First-principles data

Task: estimate the vdW-DF-C09 result for the neutral point defect Va_S (next to 1 Zr) in perovskite BaZrS3 (space group Pnma) (pure-element reservoirs, 40-atom supercell) (remark: doubtful: it includes the strain energy of another functional's geometry).
Answer: formation energy E_f 4.0 eV

Task: estimate the AM05 result for the neutral point defect Zn_Zr in C15 ZrZn2 (Zn-rich case, periodic cell with 24 atoms) (remark: doubtful: it includes the strain energy of another functional's geometry).
Answer: formation energy E_f -0.3 eV

Task: estimate the DFT-PBEsol result for the neutral point defect Va_Ca in cadmium calcium oxide CdCaO2 (space group P-4m2) (pure-element reservoirs, 32-atom supercell).
Answer: formation energy E_f 9.1 eV

Task: estimate the SCAN result for the neutral point defect Va_Au in calcium gold arsenide CaAuAs (space group P63/mmc) (pure-element reservoirs, 24-atom supercell) (remark: doubtful: it includes the strain energy of another functional's geometry).
Answer: formation energy E_f 1.1 eV

Q: What does DFT (LDA) give for the neutral point defect Va_O in magnesium zinc oxide MgZnO2 (space group R-3m) (pure-element reservoirs, 28-atom supercell) (remark: doubtful: it includes the strain energy of another functional's geometry)?
A: The formation energy E_f is 5.7 eV.

Task: estimate the revPBE result for the neutral point defect Va_O (site 3 of 6) in magnesium zinc oxide MgZn5O6 (space group P3m1) (pure-element reservoirs, 36-atom supercell) (remark: doubtful: it includes the strain energy of another functional's geometry).
Answer: formation energy E_f 5.0 eV

Q: What does DFT (LDA) give for the neutral point defect Va_W (site 2 of 2) in W2Mo2Se7Te (space group P3m1) (pure-element reservoirs, 36-atom supercell) (remark: doubtful: it includes the strain energy of another functional's geometry)?
A: The formation energy E_f is 5.0 eV.

Task: estimate the vdW-DF-cx result for the neutral point defect O_i in barium niobium titanium oxide Ba2NbTiO6 (space group P4/mmm) (pure-element reservoirs, 30-atom supercell) (remark: doubtful: it includes the strain energy of another functional's geometry).
Answer: formation energy E_f -0.6 eV

Task: estimate the DFT-PBE result for a neutral Cl vacancy (next to 3 K and 3 Na) in K2NaCl3 (space group P-3m1) (under -1.2% of biaxial strain in the (0001) plane ({111} on the underlying cubic axes), 24-atom cell, from the pure elements).
Answer: formation energy E_f 4.4 eV

Q: What does DFT (LDA) give for a neutral As-on-S antisite (site 4 of 4) in Cu6Hg3As4S12 (space group R3) (25-atom cell, from the pure elements) (remark: doubtful: it includes the strain energy of another functional's geometry)?
A: The formation energy E_f is 1.0 eV.

Q: What does LAK give for the neutral point defect As_Al (site 3 of 3) in indium aluminum arsenide In2Al3As5 (space group Cm) (pure-element reservoirs, 30-atom supercell) (remark: doubtful: it includes the strain energy of another functional's geometry)?
A: The formation energy E_f is 2.6 eV.

Q: What does rev-vdW-DF2 give for the neutral point defect Va_Te (site 4 of 4) in Mo2SSeTe2 (space group P3m1) (pure-element reservoirs, 36-atom supercell)?
A: The formation energy E_f is 2.0 eV.

Task: estimate the DFT-PBE result for the neutral point defect Va_Cl in Sr2NCl (space group R-3m) (biaxially strained by +1% in the (0001) plane, supercell of 28 atoms, pure-element chemical potentials) (remark: doubtful: it includes the strain energy of another functional's geometry).
Answer: formation energy E_f 4.6 eV

Q: What does DFT-PBE give for the neutral point defect Va_Mo in hafnium molybdenum nitride HfMoN2 (space group P-6m2) (pure-element reservoirs, 36-atom supercell)?
A: The formation energy E_f is 2.1 eV.

Task: estimate the PET-MAD-S 1.6 (machine-learned potential) result for the neutral point defect In_Te in indium telluride InTe (space group I4/mcm) (In-rich case, periodic cell with 32 atoms).
Answer: formation energy E_f 1.1 eV

Task: estimate the PET-MAD-S 1.6 (machine-learned potential) result for a neutral Ge-on-Si antisite (next to 1 Ge and 3 Si) in Si7Ge (space group P-43m) (32-atom cell, Si-rich).
Answer: formation energy E_f 0.0 eV

Task: estimate the DFT (LDA) result for a neutral W vacancy (site 3 of 3) in W3MoS8 (space group Pmm2) (24-atom cell, from the pure elements) (remark: doubtful: it includes the strain energy of another functional's geometry).
Answer: formation energy E_f 6.7 eV

Task: estimate the DFT-PBEsol result for the neutral point defect Va_In in InAlAsP (space group Pmm2) (pure-element reservoirs, 32-atom supercell).
Answer: formation energy E_f 3.7 eV

Q: What does DFT-PBE give for the neutral point defect Va_N (site 4 of 6) in gallium aluminum nitride GaAl5N6 (space group Cm) (pure-element reservoirs, 24-atom supercell)?
A: The formation energy E_f is 4.2 eV.

Q: What does DFT (LDA) give for a neutral N vacancy (next to 2 Mo and 4 Ti) in Ti4MoN5 (space group C2/m) (30-atom cell, from the pure elements) (remark: doubtful: it includes the strain energy of another functional's geometry)?
A: The formation energy E_f is 2.7 eV.

Task: estimate the SevenNet-l3i5 (machine-learned potential) result for the neutral point defect Va_Cl in LaTeCl (space group Pnma) (pure-element reservoirs, 24-atom supercell).
Answer: formation energy E_f 2.8 eV

Q: What does revPBE give for the neutral point defect Va_Cu in TiCu intermetallic (space group P4/nmm) (in-plane strain: -1.5% biaxial, plane: (001), cell size: 32 atoms, μ_Cu at the Cu-rich limit) (remark: doubtful: it includes the strain energy of another functional's geometry)?
A: The formation energy E_f is 0.8 eV.

Task: estimate the MACE-MPA-0 (machine-learned potential) result for the neutral point defect Va_Cd in cadmium titanium oxide CdTiO3 (space group Imma) (pure-element reservoirs, 40-atom supercell).
Answer: formation energy E_f 3.6 eV

Task: estimate the PBE+D3(BJ) result for the neutral point defect Va_C (site 1 of 3) in Si2CGe (space group Cm) (pure-element reservoirs, 36-atom supercell) (remark: doubtful: it includes the strain energy of another functional's geometry).
Answer: formation energy E_f -0.7 eV

Q: What does DFT-PBE give for the neutral point defect Va_O (site 2 of 6) in magnesium cadmium zinc oxide Mg2CdZn3O6 (space group P3m1) (pure-element reservoirs, 48-atom supercell) (remark: doubtful: it includes the strain energy of another functional's geometry)?
A: The formation energy E_f is 3.8 eV.

Q: What does optB88-vdW give for the neutral point defect Ti_i in HfTiSSe3 (space group P3m1) (pure-element reservoirs, 24-atom supercell) (remark: doubtful: it includes the strain energy of another functional's geometry)?
A: The formation energy E_f is -1.3 eV.

Q: What does PBE+D3(BJ) give for the neutral point defect Va_Te in zirconium telluride ZrTe2 (space group P-3m1) (Zr-rich case, periodic cell with 27 atoms)?
A: The formation energy E_f is 1.5 eV.

Task: estimate the PBE+D3(BJ) result for a neutral S vacancy (next to 3 Mo) in TaMoS2Se2 (space group P3m1) (24-atom cell, from the pure elements).
Answer: formation energy E_f 3.7 eV

Q: What does MACE-MPA-0 (machine-learned potential) give for the neutral point defect Va_C (site 2 of 2) in CSi3 (space group P3m1) (in-plane strain: -0.5% biaxial, plane: (0001), cell size: 32 atoms, μ_Si at the Si-rich limit) (remark: doubtful: a label or description may not fit the structure that was computed)?
A: The formation energy E_f is 0.6 eV.

Q: What does MACE-MPA-0+D3(BJ) (machine-learned potential) give for the neutral point defect Va_As (site 3 of 6) in indium gallium aluminum arsenide InGa2Al3As6 (space group Pm) (pure-element reservoirs, 24-atom supercell)?
A: The formation energy E_f is 2.5 eV.

Task: estimate the SevenNet-0 (machine-learned potential) result for a neutral Te-on-S antisite (site 2 of 3) in Ge6S3Se2Te (space group P3m1) (36-atom cell, from the pure elements) (remark: doubtful: it relaxed to a cell whose proportions differ from the given one's by over 8%).
Answer: formation energy E_f 0.2 eV

Task: estimate the DFT-PBE result for a neutral Ag vacancy in AuAgTe4 (space group P2/c) (24-atom cell, from the pure elements).
Answer: formation energy E_f 0.7 eV